First-principles data

RbPb2IO6 [P21/c]; r²SCAN; electron effective mass 1.10 electron masses
C$_{15}$H$_{14}$BrNO [P$\bar{1}$]; HSE06; computed least direct gap 4.56 eV; computed band gap with spin-orbit coupling 4.46 eV
V2CrPd8 [C2/m]; r²SCAN; quadrupole coupling size (Cr) 3.07 MHz; highest NQR line (Cr) 1.77 MHz
Na2TlOsBr8 [P2/m]; r2SCAN+rVV10 shifted to the HSE06 gap; refractive index at long wavelengths 2.49; electronic permittivity 6.18; birefringence at long wavelengths 0.849; birefringence at 589 nm 2.099; onset of direct absorption at 1 per μm 1.08 eV; computed onset above band gap 0.07 eV